First-principles data

Crystal & Method & Result \\
\hline
bcc Cr(110)/tetragonal AlInAs2(100) [zincblende (110)] & r²SCAN+rVV10 & shortest nearest-neighbor distance across the interface 2.50 Å; interface dipole Δ 0.617 eV \\
hexagonal TaB2(10-12)/orthorhombic PbO(100), coincidence cell 2 & r²SCAN+rVV10 & shortest nearest-neighbor distance across the interface 1.85 Å; interface dipole Δ 1.46 eV \\
cubic LaTe(100)/tetragonal PbClF(001) & r²SCAN+rVV10 & shortest nearest-neighbor distance across the interface 3.12 Å; interface dipole Δ -0.867 eV \\
hexagonal MoP(10-10)/bixbyite Ho2O3(100) & r²SCAN+rVV10 & shortest nearest-neighbor distance across the interface 1.59 Å; interface dipole Δ 1.31 eV \\
hexagonal MoP(10-10)/cubic C(100) & r²SCAN+rVV10 & shortest nearest-neighbor distance across the interface 1.79 Å; interface dipole Δ 0.0324 eV \\
tetragonal XeF2(101)/trigonal SiO2(10-10) & r²SCAN+rVV10 & shortest nearest-neighbor distance across the interface 1.58 Å \\
tetragonal Sn(100)/orthorhombic LaScO3(001) & r²SCAN+rVV10 & shortest nearest-neighbor distance across the interface 2.18 Å; interface dipole Δ 1.02 eV \\
cubic LuMg(110)/hexagonal SrIn2P2(0001), coincidence cell 2 & r²SCAN+rVV10 & shortest nearest-neighbor distance across the interface 2.76 Å; interface dipole Δ -0.470 eV \\
hexagonal Sr(0001)/hexagonal SrAgP(0001) & r²SCAN+rVV10 & shortest nearest-neighbor distance across the interface 3.11 Å; interface dipole Δ -1.52 eV \\
P63/mmc Mg(10-10) on P-31m BaSb2O6(10-11) & r²SCAN+rVV10 & shortest nearest-neighbor distance across the interface 1.93 Å; interface dipole Δ -0.119 eV \\
hexagonal Be(0001)/orthorhombic BiInO3(110) & r²SCAN+rVV10 & shortest nearest-neighbor distance across the interface 1.53 Å; interface dipole Δ 1.22 eV \\
B1 HoAs(100)/tetragonal InGaP2(001) [zincblende (100)] & r²SCAN+rVV10 & shortest nearest-neighbor distance across the interface 2.83 Å; interface dipole Δ -0.926 eV \\
ζ-Fe2N-type W2C(111)/monoclinic HfO2(111) & r²SCAN+rVV10 & shortest nearest-neighbor distance across the interface 2.07 Å; interface dipole Δ 0.710 eV \\
zircon-type HfSiO4(100)/benitoite-type BaTiSi3O9(0001) & r²SCAN+rVV10 & shortest nearest-neighbor distance across the interface 1.66 Å; interface dipole Δ -0.410 eV \\
rhombohedral PdCoO2(0001)/rhombohedral ScCl3(0001), coincidence cell 2 & r²SCAN+rVV10 & shortest nearest-neighbor distance across the interface 2.30 Å; interface dipole Δ -0.0774 eV \\
body-centered cubic W(110)/monoclinic La2Si2O7(011) & r²SCAN+rVV10 & shortest nearest-neighbor distance across the interface 2.05 Å; interface dipole Δ 3.91 eV \\